Calculated properties

Within HSE06 + spin-orbit coupling, holes in Ca3SrTe4 in Cmmm, #65 is found to have a Seebeck coefficient at 900 K (doping 1e+18 per cm³) of 594 μV/K, a Seebeck coefficient at 900 K (doping 1e+19 per cm³) of 397 μV/K, a Seebeck coefficient at 900 K (doping 1e+20 per cm³) of 208 μV/K and a Seebeck coefficient at 900 K (doping 1e+21 per cm³) of 69 μV/K.
Within HSE06 + spin-orbit coupling, CB electrons in Sn2Ru3Ta2 in R3m, #160 is found to have a Seebeck coefficient at 900 K (doping 1e+18 per cm³) of -409 μV/K, a Seebeck coefficient at 900 K (doping 1e+19 per cm³) of -414 μV/K, a Seebeck coefficient at 900 K (doping 1e+20 per cm³) of -229 μV/K and a Seebeck coefficient at 900 K (doping 1e+21 per cm³) of -90 μV/K.
Electrons in Ca3Lu4O9 in R3 was studied in r2SCAN + spin-orbit coupling, where its Seebeck coefficient at 900 K (doping 1e+18 per cm³) equals -531 μV/K, its Seebeck coefficient at 900 K (doping 1e+19 per cm³) equals -335 μV/K and its Seebeck coefficient at 900 K (doping 1e+20 per cm³) equals -154 μV/K.
Within HSE06 + spin-orbit coupling, electrons in RbNbB2O6 in Pmn21 is found to have a Seebeck coefficient at 900 K (doping 1e+18 per cm³) of -705 μV/K, a Seebeck coefficient at 900 K (doping 1e+19 per cm³) of -507 μV/K, a Seebeck coefficient at 900 K (doping 1e+20 per cm³) of -313 μV/K and a Seebeck coefficient at 900 K (doping 1e+21 per cm³) of -134 μV/K.
Holes in LuO2H2Cl in P21/m, #11 was studied in r2SCAN + spin-orbit coupling, where its Seebeck coefficient at 900 K (doping 1e+18 per cm³) equals 772 μV/K, its Seebeck coefficient at 900 K (doping 1e+19 per cm³) equals 574 μV/K, its Seebeck coefficient at 900 K (doping 1e+20 per cm³) equals 377 μV/K and its Seebeck coefficient at 900 K (doping 1e+21 per cm³) equals 196 μV/K.
Holes in Ag2Hf(PO4)2 in P-3 was studied in r2SCAN + spin-orbit coupling (remark: The holes are so heavy that they may hop rather than move in bands, which the calculation assumes), where its Seebeck coefficient at 900 K (doping 1e+18 per cm³) equals 868 μV/K, its Seebeck coefficient at 900 K (doping 1e+19 per cm³) equals 670 μV/K, its Seebeck coefficient at 900 K (doping 1e+20 per cm³) equals 471 μV/K and its Seebeck coefficient at 900 K (doping 1e+21 per cm³) equals 271 μV/K.
Within HSE06 + spin-orbit coupling, CB electrons in SrS2 in I4/mcm, #140 is found to have a Seebeck coefficient at 900 K (doping 1e+18 per cm³) of -746 μV/K, a Seebeck coefficient at 900 K (doping 1e+19 per cm³) of -548 μV/K, a Seebeck coefficient at 900 K (doping 1e+20 per cm³) of -352 μV/K and a Seebeck coefficient at 900 K (doping 1e+21 per cm³) of -174 μV/K.
Within r2SCAN + spin-orbit coupling, holes in Cs2SiF6 in Fm-3m, #225 (remark: The holes are so heavy that they may hop rather than move in bands, which the calculation assumes) is found to have a Seebeck coefficient at 900 K (doping 1e+18 per cm³) of 913 μV/K, a Seebeck coefficient at 900 K (doping 1e+19 per cm³) of 716 μV/K, a Seebeck coefficient at 900 K (doping 1e+20 per cm³) of 518 μV/K and a Seebeck coefficient at 900 K (doping 1e+21 per cm³) of 318 μV/K.
Within HSE06 + spin-orbit coupling, holes in CdSe2O5 in C2/c, #15 is found to have a Seebeck coefficient at 900 K (doping 1e+18 per cm³) of 805 μV/K, a Seebeck coefficient at 900 K (doping 1e+19 per cm³) of 607 μV/K, a Seebeck coefficient at 900 K (doping 1e+20 per cm³) of 408 μV/K and a Seebeck coefficient at 900 K (doping 1e+21 per cm³) of 212 μV/K.
Within HSE06 + spin-orbit coupling, CB electrons in Nb2Mg3O8 in Cmce, #64 is found to have a Seebeck coefficient at 900 K (doping 1e+18 per cm³) of -815 μV/K, a Seebeck coefficient at 900 K (doping 1e+19 per cm³) of -617 μV/K, a Seebeck coefficient at 900 K (doping 1e+20 per cm³) of -419 μV/K and a Seebeck coefficient at 900 K (doping 1e+21 per cm³) of -226 μV/K.
Holes in Rh2O3(III)-type In2O3 was studied in HSE06 + spin-orbit coupling (remark: The holes are so heavy that they may hop rather than move in bands, which the calculation assumes), where its Seebeck coefficient at 900 K (doping 1e+18 per cm³) equals 914 μV/K, its Seebeck coefficient at 900 K (doping 1e+19 per cm³) equals 716 μV/K, its Seebeck coefficient at 900 K (doping 1e+20 per cm³) equals 518 μV/K and its Seebeck coefficient at 900 K (doping 1e+21 per cm³) equals 319 μV/K.
Holes in Ag2SrGeS4 in I222, #23 was studied in r2SCAN + spin-orbit coupling (remark: The undoped crystal's own electrons and holes change the coefficient by 10 μV/K or more up to 10¹⁸ per cm³ at 900 K, and the second set's often at heavier doping and lower temperature too. Those values hang on the gap, and on giving electrons and holes the same relaxation time. r2SCAN usually makes a gap too narrow. HSE06 gives these bands a gap of 1.41 eV), where its Seebeck coefficient at 900 K (doping 1e+18 per cm³) equals 496 μV/K, its Seebeck coefficient at 900 K (doping 1e+19 per cm³) equals 349 μV/K and its Seebeck coefficient at 900 K (doping 1e+20 per cm³) equals 167 μV/K.
Holes in T2-Al2MgC2 in P-3m1, #164 was studied in r2SCAN + spin-orbit coupling, where its Seebeck coefficient at 900 K (doping 1e+18 per cm³) equals 712 μV/K, its Seebeck coefficient at 900 K (doping 1e+19 per cm³) equals 514 μV/K, its Seebeck coefficient at 900 K (doping 1e+20 per cm³) equals 317 μV/K and its Seebeck coefficient at 900 K (doping 1e+21 per cm³) equals 134 μV/K.
Within r2SCAN + spin-orbit coupling, CB electrons in SrGe6N8 in Imm2, #44 is found to have a Seebeck coefficient at 900 K (doping 1e+18 per cm³) of -719 μV/K, a Seebeck coefficient at 900 K (doping 1e+19 per cm³) of -521 μV/K, a Seebeck coefficient at 900 K (doping 1e+20 per cm³) of -324 μV/K and a Seebeck coefficient at 900 K (doping 1e+21 per cm³) of -138 μV/K.
Within HSE06 + spin-orbit coupling, CB electrons in M'-type TaYO4 is found to have a Seebeck coefficient at 900 K (doping 1e+18 per cm³) of -769 μV/K, a Seebeck coefficient at 900 K (doping 1e+19 per cm³) of -571 μV/K, a Seebeck coefficient at 900 K (doping 1e+20 per cm³) of -374 μV/K and a Seebeck coefficient at 900 K (doping 1e+21 per cm³) of -184 μV/K.
Holes in monoclinic SnCu2S3 was studied in r2SCAN + spin-orbit coupling (remark: The undoped crystal's own electrons and holes change the coefficient by 10 μV/K or more up to 10¹⁹ per cm³ at 300 K, up to 10²⁰ at 600 K and up to 10²⁰ at 900 K, and the second set's often at heavier doping and lower temperature too. Those values, of which some even have their sign reversed, hang on the gap, and on giving electrons and holes the same relaxation time. r2SCAN usually makes a gap too narrow. HSE06 gives these bands a gap of 0.57 eV), where its Seebeck coefficient at 900 K (doping 1e+18 per cm³) equals -20 μV/K, its Seebeck coefficient at 900 K (doping 1e+19 per cm³) equals -4 μV/K, its Seebeck coefficient at 900 K (doping 1e+20 per cm³) equals 132 μV/K and its Seebeck coefficient at 900 K (doping 1e+21 per cm³) equals 147 μV/K.